Calculated properties

crystal & space group & case & theory & remark & result \\
\hline
rutile (O$_2$Ti) & - & pair made of a vacant Ti site and an interstitial H atom ($\mathrm{Va_{Ti}}$–$\mathrm{H_{i}}$), Cs geometry, charge q = -3 & PBEsol at r2SCAN's lattice & the perfect host has unstable modes in r2SCAN & H-O bond distance at the defect site 0.987 Å; d(H···O) from the defect H to the closest acceptor it faces 2.196 Å \\
Al$_3$Ti & I4/mmm & S interstitial migration, 1 bar S$_2$ atmosphere, fastest transport direction, lying in the (001) plane, ideal dilute solution assumed, compound formation excluded & PBEsol + harmonic transition-state theory on rescaled r2SCAN geometries and vibrations & not checked against measurements; one saddle of the network is mostly a move of host atoms, with an assumed prefactor & log10 P (permeability in atoms/m/s, T = 100 °C) -4.8; log10 P (permeability in atoms/m/s, T = 400 °C) 4.9; log10 P (permeability in atoms/m/s, T = 800 °C) 9.4 \\
InSb (space group F-43m) doped with 4.5×10²⁰ cm⁻³ Si occupying 3.12% of the In sublattice & - & without spin-orbit coupling, r2SCAN+rVV10 cell size and shape kept as before doping, periodically spaced neutral dopants & TASK on r2SCAN geometries & the same calculation in HSE06 missed its lab check; the Fermi level is uncertain; the sampled k-points may miss some valleys & E$_F$ − E$_V$ 1.330 eV; increase in the optical gap ΔE$_g$,opt 1.022 eV \\
bare non-crystalline InGaZnO$_4$ & - & N atom (in C2H6N; bonded to 2 C, and to Ga and In of the surface) of the adsorbed product of the step Hf(NMe2)3* → Hf(NMe2)2* + NMe2* (earlier: Hf(NMe2)4 dissociates at its bond to NMe2), coverage = 0.86/nm2 & r2SCAN+rVV10 & one small patch, and a learned potential made the glass; the product may have lower forms & shortest N-C bond distance 1.47 Å; N-C bond length (max) 1.48 Å; d(N–Ga_surf) 1.92 Å; d(N–In_surf) 2.24 Å; vertical offset Δz from the highest non-H atom of the pre-adsorption surface -0.8 Å \\
4H-CSi & - & pair made of P at the C position and Sc at the Si position ($\mathrm{P_{C}}$–$\mathrm{Sc_{Si}}$), on the quasi-cubic site of C and the quasi-cubic site of Si, net spin 1 μB at charge +1 and 0 μB at charge 0 & HISS + one-dimensional multiphonon theory with HSE06 coupling & from an extrapolated curve; near or past the s-wave limit, so it only shows fast capture; such values missed their lab check badly, and real capture can be far faster & σ$_p$ (direct multiphonon, 300 K, q = 0) 3e-14 cm² \\
cubic Y2O3 & Ia-3 & Al on Y's site next to Hf on Y's site, charge 0, spin 1/2, on the Y site with 6 O at a mean 2.28 Å and the Y site with 6 O at a mean 2.28 Å, about C1 symmetry, nucleus: Y with 6 O at 2.24 to 2.52 Å, with the most spin & DD-PBE0 on HSE06 geometries & hardly checked against measurements for such a metal; the orbital term is left out, and may be large; the isotropic part lacks core polarization & isotropic HFCC of ⁸⁹Y -60.5 MHz; anisotropic ⁸⁹Y hyperfine parameter b (A∥ = a + 2b) -2.17 MHz \\
SiH$_3$CH$_3$* → SiH$_2$CH$_3$* + H* step on IrSi(011) with Si termination, axes b < a < c, and 5.1 F per nm² preadsorbed & - & cell cross-section 1.57 nm^2 & optB88-vdW//rev-vdW-DF2 & the same calculation in rev-vdW-DF2 missed its lab check on clean surfaces' barriers & reverse barrier height, E$_b$,rev, from products at infinite separation on the surface 1.53 eV \\
amorphous oxide with a metal composition of In:Ga:Zn = 2:1:3 & - & Ga atom (bonded to 4 O; 3.88 Å from the defect) at an O vacancy (charge +2; the missing O was bonded to 2 In and 2 Zn; nearest metals In at 2.4 Å, In at 2.4 Å, Zn at 2.6 Å, Zn at 3.4 Å and Zn at 3.5 Å) & r²SCAN & not checked against measurements; a learned potential made the glass; without the cell's charged background, about 0.2 eV higher per unit of positive charge; with the core hole its sign may differ & Ga 1s binding energy shift in the initial-state approximation, relative to the Ga mean in the pristine film 0.47 eV; initial-state gallium 1s core-electron binding energy minus that of the same atom without the defect 0.25 eV \\
the reaction 1/3 [CuCl]3(g) + 1/2 CH3CH2OH(g) → Cu(s) + 1/2 CH3CHO(g) + HCl(g) & - & - & ωB97M-V with measured sublimation enthalpies & this method missed its lab check & reaction enthalpy at 298 K 0.32 eV \\
diamond-cubic Ge & - & interstitial C atom ($\mathrm{C_{i}}$), at the measured lattice, charge +1, spin 1/2, about C2v symmetry, nucleus: Ge with 4 Ge at 2.43 to 2.45 Å, 3.44 Å from the atom with the most spin, mean of 4 alike & HSE & the isotropic part lacks core polarization & ⁷³Ge isotropic HF parameter a -11.9 MHz; uniaxial part (A∥ − A$_{iso}$)/2 of the Ge-73 hyperfine tensor -1.67 MHz \\
Ga-on-Si substitution near the Si$_3$N$_4$/polar Al$_{0.25}$Ga$_{0.75}$N interfaces & - & 2.8 Å into the amorphous Si3N4 from interface 2, the N face, (000-1), of Al0.25Ga0.75N against Si3N4, at a site bonded to 4 N & TASK & one site in one model; not converged with the cell's size; the same calculation in HSE06 missed its lab check & disproportionation energy U_eff for 2 D^q → D^(q+1) + D^(q−1), q = -1 3.73 eV; disproportionation energy U_eff for 2 D^q → D^(q+1) + D^(q−1), q = -2 -0.79 eV \\
N diffusion into the Sc-terminated ScSi(010) surface & - & axis convention c < a < b, Γ_N = 5.2 nm⁻² (3 atoms per cell), only the most weakly bound adatom moves, most stable surface site → most stable site 0–2.15 Å deep & BEEF-vdW on rescaled rev-vdW-DF2 geometries & not checked against measurements; a lower route may have been missed & overall ΔE‡ (no ZPE correction) 0.68 eV \\
h-BN & - & pair made of Al at the B position and a vacant N site ($\mathrm{Al_{B}}$–$\mathrm{Va_{N}}$), at the measured lattice, charge 0, spin 1/2, about C2 symmetry, nucleus: N with 2 B at 1.41 to 1.43 Å and 1 Al at 1.79 Å, 2.9 Å from the atom with the most spin, mean of 2 alike & DD-PBE0 on HSE06 geometries & - & ¹⁴N isotropic hyperfine coupling constant 2.81 MHz; dipolar hyperfine coupling T of ¹⁴N (A∥ = A$_{iso}$ + 2T) 0.62 MHz; ¹⁴N nuclear quadrupole coupling constant -1.35 MHz; integrated spin magnetization in the atom's Voronoi volume 0.010 electrons \\
beta-Ga$_2$O$_3$ & C2/m & pair made of N at the O position and Zn at the Ga position ($\mathrm{N_{O}}$–$\mathrm{Zn_{Ga}}$), net charge +2, Ga and O sites with coordination numbers 4 and 3 respectively, defect symmetry C1 & PBEsol at r2SCAN's lattice & - & N-O bond distance at the defect site 1.270 Å \\
wurtzite AlN & P63mc & S on N's site next to a vacancy of Al, in its lowest form at each charge & r²SCAN & not checked against measurements & lowest principal elastic dipole moment at charge -2 and E$_F$ = E$_v$ (positive sign: defect expands the lattice) 0.7 eV; median eigenvalue of P$_{ij}$ for q = -2 and E$_F$ = E$_v$ (positive = lattice expansion) 23.2 eV; largest principal value of the elastic dipole tensor in charge state -2 with the Fermi level at the VBM (positive for lattice expansion) 25.3 eV \\
hydroxylated monoclinic HfO2(-111), with 2.3 terminal OH and 2.3 bridging OH per nm² & - & surface O atom (bonded to H and Hf, and to Mo of the adsorbate; accepting an H bond from O; 0.1 Å above the adsorbate-free surface's top heavy atom) beside intact adsorbed Mo(NtBu)2(NMe2)2, coverage 0.57 per nm² & HSE06 ΔSCF on r2SCAN+rVV10 geometries & its lab check passed, but had no case like this & O 1s core ionization energy (relative to the vacuum level of the surface with no adsorbate, calibrated using one experimental peak) 536.33 eV; O 1s CLS relative to the substrate component 1.14 eV \\
bare Rh(111) & - & adsorbed product of the step Me* → CH2* + H* (earlier: Me is adsorbed alone), coverage 1.01 per nm² & r2SCAN on r2SCAN+rVV10 geometries & the product may have lower forms & adsorbate-modified work function 4.91 eV \\
substitutional nitrogen impurity (N_O) in an amorphous oxide of Ga and Zn in the atomic ratio 1:1 & - & site: O, original bonds: O–Ga 1.85 Å, O–Ga 1.86 Å, O–Ga 1.87 Å & r²SCAN & a learned potential made the glass; not checked against measurements, and a related check on crystals missed; the RPA puts such levels lower in energy; one site in one model & (+1/-1) defect level below the bottom of the conduction band 1.12 eV \\
adsorbate-free wurtzite-type ZnO(10-10) & - & N atom (in C6H18N3Sn; bonded to 2 C and Sn) of the adsorbed product of the step Sn(NMe2)4 → Sn(NMe2)3* + NMe2*, coverage = 0.75/nm2 & HSE06 ΔSCF on r2SCAN+rVV10 geometries & its lab check passed, but had no case like this; the product may have lower forms & N 1s core ionization energy (relative to the vacuum level of the surface with no adsorbate, calibrated using one experimental peak) 403.50 eV \\
gaseous MoCl(PMe3) & - & name: chloro(trimethylphosphine)molybdenum & binary-encounter-Bethe (BEB) theory on G0W0 levels//ωB97X-D3(BJ) & not checked against measurements & total EI cross section (8 eV) 0.218 Å²; total EI cross section (10 eV) 1.30 Å²; total EI cross section (12 eV) 3.19 Å²; total EI cross section (15 eV) 6.33 Å²; total EI cross section (20 eV) 11.8 Å²; total EI cross section (30 eV) 18.8 Å² \\
wurtzite-phase CdS (P6_3mc) with an I concentration of 2.8×10²⁰ cm⁻³ (1.39% of the S sites) & - & without spin-orbit coupling, r2SCAN+rVV10 cell size and shape kept as before doping, periodically spaced neutral dopants & r²SCAN & not checked against measurements & host-core-aligned shift of the valence band maximum (VBM) with doping -0.013 eV; spectral weight retained by the valence band edge 98 %; VBM weight on I 0.3 %; dopant-induced CB edge shift (host-core reference) -0.013 eV; spectral weight retained by the conduction band edge 99 %; I-projected weight of the conduction-band edge 0.4 % \\
CdTe & F-43m & compressed along the [111] axis, cell otherwise free to relax & r²SCAN & - & stiffness of the softest long-wavelength acoustic mode at 16% compressive strain 4.3 GPa; stiffness of the softest long-wavelength acoustic mode at 22% compressive strain 1.7 GPa; stiffness of the softest long-wavelength acoustic mode at 24% compressive strain 0.2 GPa \\
rutile O$_2$Sn & P4$_2$/mnm & Co at the Sn position ($\mathrm{Co_{Sn}}$), net spin moment: 2 μB for charge +1, 1 μB for charge 0 & HISS & the spin is unsure; a lower electronic state was found; such barriers missed their lab check, and real ones can be far lower & non-radiative electron-capture barrier by Marcus theory, starting from charge state +1 0.70 eV; classical activation energy for hole capture at charge 0, from the CC diagram 0.01 eV; Marcus activation energy for hole capture by the defect in charge state 0 0.01 eV \\
ordered AlSb$_{0.125}$As$_{0.875}$ & F-43m & interstitial W atom ($\mathrm{W_{i}}$), ordered compound, μ$_i$ set to the pure elements & HSE & a lower state may be missing; a hybrid suits this metal reservoir poorly; not checked against measurements & defect formation energy at mid-gap 3.95 eV; q minimizing the formation energy E$_f$(q) at E$_F$ = E$_g$/2 above the VBM 1 e; E$_f$(q = +2, E$_F$ = E$_{VBM}$) 2.77 eV; E$_f$(q = +1, E$_F$ = E$_{VBM}$) 3.12 eV; E$_f$(q = 0, E$_F$ = E$_{VBM}$) 4.14 eV \\
Ru & P6$_3$/mmc & Os diffusing by the vacancy mechanism, occupying the Ru lattice site, associated with a missing Ru atom & optB86b-vdW on r2SCAN geometries & the same calculation in r2SCAN missed its lab check on differences between solutes & E$_a$ for diffusion, equilibrium c$_v$ 5.51 eV; E$_a$ for diffusion at constant c$_v$ 2.58 eV \\
the reaction SiH3CH3* → CH3* + SiH3* on Si-terminated TaSi2(10-12) precovered with 6.5 I per nm² & - & 1.53 nm² cell & harmonic transition-state theory on rev-vdW-DF2 & this method missed its lab check on clean surfaces' barriers; the surface itself rearranges; the layer rearranges into a higher form than its reference, and a lower one may exist; an adsorbed state may be short-lived; the barrier may be far too high, as the path may not begin at the reactant's lowest pose; the search may have missed a lower arrangement of the layer; only an estimate, as no saddle converged & common logarithm of the rate constant of the back reaction in s⁻¹ per site, at 300 °C and unit coverages 8.6 \\
ordered Mg$_{0.25}$Zn$_{0.75}$Se & P-43m & interstitial N atom ($\mathrm{N_{i}}$), ordered compound, μ$_i$ set to the pure elements & r2SCAN with HSE06 band edges & a lower state may be missing; not checked against measurements & defect formation energy at mid-gap 3.33 eV; q minimizing the formation energy E$_f$(q) at E$_F$ = E$_g$/2 above the VBM 0.00 e \\
CuAl2 & I4/mcm & randomly placed S atoms on Al sites, 6.2 per 100 lattice sites, or 9% of the Al sites & LDA on PBEsol geometries & many defects may have changed form on relaxing & N(E$_F$) 0.30 states/(eV atom) \\
amorphous In-Zn-O with In:Zn = 2:1 & - & O atom (bonded to 3 In and 1 Zn at 1.93 to 2.20 Å), non-defective cell, melt-quench realization 5 & r2SCAN with semicore states & such values missed their lab check; a learned potential made the glass & ¹⁷O quadrupole coupling constant (C_Q) 0.82 MHz \\
isolated Ir atom dissolved in a-SiOₓ of composition x = 1.5 & - & E$_F$ = (E$_{VBM}$ + E$_{CBM}$)/2 & r2SCAN+rVV10 on r2SCAN geometries & not checked against measurements; the glass is a bond-switching model; no lower charge was tried & lowest-energy charge state 0.00 e \\
sinoite (N$_2$OSi$_2$) & - & O-on-N antisite ($\mathrm{O_{N}}$), net spin moment: 0 μB for charge +1, 1 μB for charge 0 & HISS + one-dimensional multiphonon theory with HSE06 coupling & one charge is never the lowest (negative U); one vibration describes it poorly; from an extrapolated curve; other routes probably dominate; such values missed their lab check badly, and real capture can be far faster & electron capture cross section by direct multiphonon emission at 300 K for the defect in charge state +1 2.4e-16 cm² \\
WF$_6$ adsorbed on the graphite(0001) surface & - & non-dissociative adsorption, θ = 0.77 nm⁻² & r2SCAN+rVV10 & - & shortest non-bonded adsorbate W to surface C distance 4.00 Å; largest change in W-F bond length on adsorption 0.015 Å \\